HSEsol run on SnGe3Se2STe (#6) (remark: doubtful: it includes the strain energy of another functional's geometry) finished: SnGe3Se3Te–SnGe3S3Te mixing energy (Pm endmembers as reference) = 4.200 meV atom⁻¹